With r²SCAN, we obtain for SnWTa₂ [P4/nmm] a density of 14.78 g/cm³, a cohesive energy of 6.72 eV/atom and a states at Fermi level of 0.667 per eV per atom.